Computed values

We ran DFT-HSE06 on BiMgO(BO$_{3}$) [No. 62] and found that its calculated band gap is 4.66 eV.

When Mg$_{2}$NiO$_{3}$ [No. 164] (temperature: 300) is calculated with r2SCAN+U (remark: without scattering by spins), the lattice thermal conductivity in its best direction at 300 K by the Boltzmann equation in r2SCAN+U is 27.48 W/(m K), the mean lattice thermal conductivity with one isotope of each element at 300 K by the Boltzmann equation in r2SCAN+U is 26.26 W/(m K), the lattice thermal conductivity along a at 300 K by the Boltzmann equation in r2SCAN+U is 27.48 W/(m K), the lattice thermal conductivity along b at 300 K by the Boltzmann equation in r2SCAN+U is 27.48 W/(m K) and the lattice thermal conductivity along c at 300 K by the Boltzmann equation in r2SCAN+U is 18.81 W/(m K).

When MoPO₄ [Cmcm, no. 63] is calculated with r2SCAN+U, the lowest optical vibration at Γ is 161 cm⁻¹.

When Ba$_{8}$PtHf$_{7}$O$_{24}$ [No. 164] is calculated with DFT-r2SCAN, the volume is 14.8 Å³/atom.

When PrBi$_{2}$ [No. 14] is calculated with r2SCAN+rVV10, the volume is 32.1 Å³/atom.

When Tl$_{4}$MgNb$_{2}$O$_{8}$ [No. 12] is calculated with r2SCAN with independent particles and HSE06's gap, the Abbe number is 14.1, the spread of the onset of absorption between polarisations is 0.58 eV, the electronic permittivity by independent particles is 4.37, the limiting solar efficiency of a film 500 nm thick is 1.7 % and the absorption coefficient at 589 nm is 0.00 per μm.

We ran DFT-r2SCAN on TiRuGe [P-62m] and found that its formation energy is -0.68 eV/atom.

When YZr$_{2}$N$_{3}$ [No. 123] is calculated with DFT-r2SCAN, the formation energy is -1.92 eV/atom.

We ran DFT-HSE06 on Rb$_{2}$ZrAs$_{2}$ [No. 72] and found that its calculated least direct gap is 1.20 eV.

We ran DFT-r2SCAN on CaTeO$_{3}$ [No. 62] and found that its net magnetic moment is 0.00 μB/atom.

We ran DFT-r2SCAN on NiCu$_{3}$Ga$_{4}$Al$_{4}$ [No. 166] and found that its ratio of the second-greatest to the greatest of the three principal plasma energies is 1, its share of sunlight that a flat surface absorbs is 27 %, its transmittance of daylight through a film 10 nm thick is 35 %, its plasmonic quality −ε1/ε2 at 633 nm is 0.69, its reflectance at 633 nm is 61 % and its contrast of the reflectance between polarisations at 633 nm is 10 points.

As measured, AlPO4 (phase not stated) has an optical gap of 8.1 eV. When AlPO$_{4}$ [No. 4] is calculated with HSE06 with spin-orbit coupling, the spin splitting at the conduction edge in HSE06 is 0.000 meV, the band gap with spin-orbit coupling in HSE06 is 7.53 eV, the spin splitting at the valence edge in HSE06 is 1 meV, the linear coefficient of the conduction edge's spin splitting in HSE06 is 0.00 eV Å, the excess of the least direct gap over the band gap with spin-orbit coupling in HSE06 is 0.00 eV and the valley splitting of the valence edge in HSE06 is 1 meV.